compound	space group	functional	calculated least direct gap [eV]
Pt₄Sb₄Ti₃	I4̄2m, No. 121	HSE06	1.71